* Pt₂Ga₂Ge (space group P3̄m1, no. 164): r2SCAN formation enthalpy -0.45 eV per atom
* TaOsSb₃(102) slab (space group P4̄c2, no. 116): r2SCAN (remark: may be polar) E_surf 0.63 J/m²